## KIn2ClBr2 (I4/mmm)
HSE06 results
computed largest gap near E_F: 2.254 eV
computed highest occupied to lowest unoccupied eigenvalue gap: 2.254 eV

## chalcopyrite magnesium germanium phosphide, Bi substitutional on P (BiP), Bi doping level: 12.5%
r2SCAN results
computed largest gap near E_F: 1.361 eV
computed highest occupied to lowest unoccupied eigenvalue gap: 1.361 eV
lab value: undoped MgGeP2 (sphalerite, F-43m): band gap 2.0 eV

## Cd2ZnWO6 (P21/c)
WC results
computed largest gap near E_F: 2.404 eV
computed highest occupied to lowest unoccupied eigenvalue gap: 2.404 eV

## MgBeZn2O4 (I-42m), neutral Zn vacancy (VZn), periodic cell with 40 atoms
HSE06 results
computed largest gap near E_F: 2.804 eV
computed highest occupied to lowest unoccupied eigenvalue gap: 0.000 eV
total spin moment per cell: 2 Bohr magnetons
maximum spin magnetic moment on a single atom: 0.352 Bohr magnetons

## KVS2O8 (C2/m), neutral native vanadium interstitial, periodic cell with 36 atoms
r2SCAN+rVV10 results
computed largest gap near E_F: 0.951 eV
computed highest occupied to lowest unoccupied eigenvalue gap: 0.000 eV

## GeSi2 (P2/m)
HSE12 results
computed largest gap near E_F: 1.281 eV
computed highest occupied to lowest unoccupied eigenvalue gap: 1.281 eV

## Ca2LaNbO6 (Pc), Cl substitutional on O (ClO) (site 6 of 6), sublattice concentration 1/24
DD-RSH-CAM results
computed largest gap near E_F: 3.698 eV
computed highest occupied to lowest unoccupied eigenvalue gap: 2.804 eV
total spin moment per cell: 1 Bohr magnetons
maximum spin magnetic moment on a single atom: 0.529 Bohr magnetons

## Ag2CdGeS4 (I-42m), neutral S vacancy (VS), periodic cell with 32 atoms
DD-RSH-CAM results
computed largest gap near E_F: 2.251 eV
computed highest occupied to lowest unoccupied eigenvalue gap: 2.251 eV
lab value: undoped Ag2CdGeS4 (orthorhombic, Pna2_1, Pna21): band gap 2.32 eV